Calculated properties

We ran PBEsol on cubic RuCuPtAl (F-43m) and found that its ρ is 11.73 g/cm³, its avg. NN distance rNN is 2.610 Å, its a-axis lattice constant is 6.028 Å and its Cu-site bond length averaged over the 8 nearest neighbours is 2.610 Å.
We ran r²SCAN on cubic TiRh3B (Pm-3m) and found that its ρ is 9.209 g/cm³, its avg. NN distance rNN is 2.191 Å, its a-axis lattice constant is 4.046 Å and its Ti-site bond length averaged over the 12 nearest neighbours is 2.861 Å.